Calculated properties

Task: estimate the r2SCAN result for SrPd2InSn (P4/nmm).
Answer: enthalpy of formation -0.7 eV per atom